Compound; Theory; Reaction energy for surface grafting [eV per site]; Ionisation energy [eV]; Electron affinity energy [eV]
Cl on Si(111) at −1% strain; VASP (PBE); -0.560; 5.61; 5.13